Q: What does PBEsol give for the (10-11) surface of Ga2Al3 [R-3m] (10.0 Å film)?
A: The γ<sub>surf</sub> is 0.9 J/m².